Simulation summary

According to r2SCAN+U, SrMnB2O5 (space group Pbca) has a volume of 11.4 Å³/atom.